Calculated properties

## reaction cyclo[CCHCHCHCH]* → CHCHCHCHC* on Al/Cu-terminated η2-CuAl(001) (axes b < c < a)
rev-vdW-DF2 results
remark: not checked against measurements
Δ$_{r}$E for separately adsorbed species: 1.08 eV

## N$_{2}$H$_{4}$* → NH$_{2}$NH* + H* on Mo(321) precovered with 10.8 F/nm², 1.11 nm² cell
optB88-vdW//rev-vdW-DF2 results
remark: not checked against measurements; the layer rearranges into a higher form than its reference, and a lower one may exist
Δ$_{r}$E for separately adsorbed species: -0.25 eV

## porous organosilica glass (SiCOH) with Me/Si = 2/3 (simulation cell: Si$_{27}$C$_{18}$O$_{45}$H$_{54}$), reaction Si-CH3 + HBr → Si-Br + CH4 of one molecule with one Si-CH3 bond, at one 1.84 Å bond picked as typical, with the attacked Si bonded to 3 O and 1 C, and the leaving C to 3 H and 1 Si at angles of 110°, 111° and 112° to the bond
rev-vdW-DF2 on r2SCAN+rVV10 geometries results
remark: the same calculation in r2SCAN+rVV10 missed its lab check on reaction energies; the glass is a bond-switching model
ΔE$_{r}$ (free gas + empty glass → reacted glass + free gaseous byproduct, < 0 if favorable): -0.95 eV

## Ge(111) capped by a monolayer of H, one on each topmost Ge, etch step (*Ge)GeI3 + I(g) → *Ge• + GeI4(g) (I• breaking the last Ge-Ge back bond; once the site has reacted with 2 HI), 1.25 nm² cell
r2SCAN+rVV10 results
remark: not checked against measurements; its electronic state is in doubt; without the halogen atom's spin-orbit coupling
ΔE$_{rxn}$ (separated reactants → separated products): -1.08 eV

## normal-density SiO$_{2}$ continuous random network generated by bond switching, reaction Si-O + HCl → Si-Cl + H-O of one molecule with one Si-O bond, at one 1.64 Å bond picked for a low transition state, with the attacked Si bonded to 4 O, and the leaving O to 2 Si at an angle of 113° to the bond
PBE0-D3(BJ) on r2SCAN+rVV10 geometries results
remark: the same calculation in r2SCAN+rVV10 missed its lab check on reaction energies; the glass is a bond-switching model
reaction energy relative to the gas-phase molecule and the pristine glass (negative = exothermic): 0.37 eV

## reaction SiH3CH3* → CH3* + SiH3* on Si-terminated NbSi2(10-12) precovered with 7.8 CH3 per nm², 1.53 nm² cell
r2SCAN+rVV10//rev-vdW-DF2 results
remark: not checked against measurements; the surface itself rearranges; the layer rearranges into a higher form than its reference, and a lower one may exist; may include a further rebuilding of the surface
Δ$_{r}$E for separately adsorbed species: 0.51 eV

## CH$_{3}$CH$_{2}$OH* → CH$_{3}$CH$_{2}$O* + H* on Ru(0001) precovered with 5.9 Cl/nm², 1.02 nm² cell
optB88-vdW//rev-vdW-DF2 results
remark: not checked against measurements
Δ$_{r}$E for separately adsorbed species: 0.08 eV

## AlBr$_{2}$Cl* → AlBrCl* + Br* step on Al-terminated D0₂₃-ZrAl$_{3}$(110)
optB88-vdW//rev-vdW-DF2 results
remark: this method puts whole depositions too far uphill
Δ$_{r}$E for separately adsorbed species: -0.07 eV

## TiO(CH$_{3}$CH(CH$_{3}$)O)(a) → TiO(a) + CH$_{3}$CH(CH$_{3}$)O(a) on mixed N/Ti-terminated TiN (100)
r2SCAN+rVV10//rev-vdW-DF2 results
remark: this method puts whole depositions too far uphill
Δ$_{r}$E for separately adsorbed species: 1.52 eV

## borophosphosilicate glass with three B and two P to 14 Si (modelled as Si28B6P4O75), reaction Si-O + HCl → Si-Cl + H-O of one molecule with one Si-O bond, at one 1.6 Å bond picked for a low product, with the attacked Si bonded to 4 O, and the leaving O to 1 B and 1 Si at an angle of 140° to the bond
rev-vdW-DF2 on r2SCAN+rVV10 geometries results
remark: the same calculation in r2SCAN+rVV10 missed its lab check on reaction energies; the glass is a bond-switching model
reaction energy relative to the gas-phase molecule and the pristine glass (negative = exothermic): -0.14 eV

## the reaction RhCl2* → RhCl* + Cl* on Rh(211) precovered with 3.7 P per nm², 1.07 nm² cell
r2SCAN+rVV10//rev-vdW-DF2 results
remark: this method puts whole depositions too far uphill; the slab's lower magnetic state isn't used
Δ$_{r}$E for separately adsorbed species: -0.44 eV

## the reaction AlH(CH3)2* → AlH(CH3)* + CH3* on Al-terminated RuAl(100) precovered with 6.5 CH3 per nm², 1.07 nm² cell
RPBE//rev-vdW-DF2 results
remark: this method puts whole depositions too far uphill; the layer rearranges into a higher form than its reference, and a lower one may exist
Δ$_{r}$E for separately adsorbed species: 0.42 eV

## amorphous-phase SrTiO$_{3}$, reaction Ti-O + NH3 → Ti-NH2 + H-O of one molecule with one Ti-O bond, at one 1.77 Å bond picked for a low transition state, with the attacked Ti bonded to 5 O, and the leaving O to 1 Ti and 3 Sr at angles of 91°, 100° and 147° to the bond
r2SCAN+rVV10 results
remark: this method missed its lab check on reaction energies; a learned potential made the glass; other bonds change too; the search is unsure in glasses with a metal; the attacked bond doesn't fully break
reaction energy relative to the gas-phase molecule and the pristine glass (negative = exothermic): 0.03 eV

## amorphous-phase Nb$_{2}$O$_{5}$, reaction Nb-O + HF → Nb-F + H-O of one molecule with one Nb-O bond, mean over 3 typical bonds
r2SCAN on r2SCAN+rVV10 geometries results
remark: the same calculation in r2SCAN+rVV10 missed its lab check on reaction energies; a learned potential made the glass; the search is unsure in glasses with a metal; many such bonds gave no path; at some sites the attacked bond doesn't fully break
reaction energy relative to the gas-phase molecule and the pristine glass (negative = exothermic): -0.30 eV

## H atom transfer from adsorbed CH$_{3}$C(CH$_{3}$)N to the Al-terminated NiAl(100) surface, leaving CH$_{3}$C(CH$_{2}$)N*
r2SCAN+rVV10//rev-vdW-DF2 results
remark: not checked against measurements
Δ$_{r}$E for separately adsorbed species: -0.51 eV

## reaction H2O* + O* → 2 OH* on Si/Ti-terminated C54-TiSi2(131) (axes a < b < c)
optB88-vdW//rev-vdW-DF2 results
remark: not checked against measurements
Δ$_{r}$E for separately adsorbed species: -0.05 eV

## splitting of surface-bound NO into adsorbed nitrogen and oxygen atoms on Si/Ti-terminated Ti$_{5}$Si$_{3}$(0001)
r2SCAN+rVV10//rev-vdW-DF2 results
remark: not checked against measurements; run without spin, with rev-vdW-DF2's change with spin added; the program warned about an electronic state; an adsorbed atom has sunk below the surface
Δ$_{r}$E for separately adsorbed species: -6.70 eV

## hydroxylated (0001) surface of α-Al$_{2}$O$_{3}$ with a bridging OH density of 15.3 nm⁻², reaction O-H* + O-HfCl3* → (O)2HfCl2* + HCl (later ligand exchange; following O-H* + HfCl4 → O-HfCl3* + HCl; the grafted Hf is bonded to one O and two OH of the surface), 1.37 nm² cell
HSE06-D3(BJ)//r2SCAN+rVV10 results
remark: not checked against measurements
reaction energy to the separated products at the best site found: 1.58 eV

## CH$_{2}$CN(ads) → CH$_{2}$(ads) + CN(ads) on mixed-terminated (Hf/N) HfN(100)
rev-vdW-DF2 results
remark: not checked against measurements
Δ$_{r}$E for separately adsorbed species: 0.77 eV

## the reaction Al(CH3)3I* + Cu* → Al(CH3)2I* + Cu(CH3)* on Al/Cu-terminated θ-CuAl2(101)
optB88-vdW//rev-vdW-DF2 results
remark: this method puts whole depositions too far uphill; an adsorbate has partly split
Δ$_{r}$E for separately adsorbed species: -0.19 eV

## reaction Al(Me-amd)(CH$_{3}$)$_{2}$* → Al(CH$_{3}$)$_{2}$* + Me-amd* on Al-terminated Ni$_{2}$Al$_{3}$(10$\bar{1}$1), Me-amd: N,N'-dimethylacetamidinate
optB88-vdW//rev-vdW-DF2 results
remark: this method puts whole depositions too far uphill
Δ$_{r}$E for separately adsorbed species: 0.09 eV

## otherwise H-covered 2×1 surface of 3C-SiC(001), reaction H(g) + SiH3* → SiH2* + H2(g) (abstraction by a radical) at a surface Si atom, a neighbouring Si bears H, 1.52 nm² cell
ωB97M-V//r2SCAN+rVV10 results
remark: not checked against measurements
ΔE$_{rxn}$ from the separated reactants to the separated products: -0.67 eV
energy of the adsorbed products relative to the separated reactants, before desorption: -0.70 eV
ΔE$_{des}$ of the gaseous product: 0.03 eV

## elementary step cyclo[CH(O)CHCH$_{2}$CH$_{2}$CHCH]* + O* -> cyclo[CH(O)CHCHCH$_{2}$CHCH]* + OH* on the Ir(100) surface
RPBE//rev-vdW-DF2 results
remark: not checked against measurements
Δ$_{r}$E for separately adsorbed species: -0.49 eV

## PSG with a 1:8 P:Si atomic ratio (modeled as Si$_{32}$P$_{4}$O$_{74}$), reaction P-O + CH3OH → P-OCH3 + H-O of one molecule with one P-O bond, at one 1.58 Å bond picked as typical, with the attacked P bonded to 4 O, and the leaving O to 2 P at an angle of 132° to the bond
PBE0-D3(BJ) on r2SCAN+rVV10 geometries results
remark: the same calculation in r2SCAN+rVV10 missed its lab check on reaction energies; the glass is a bond-switching model
reaction energy relative to the gas-phase molecule and the pristine glass (negative = exothermic): 0.01 eV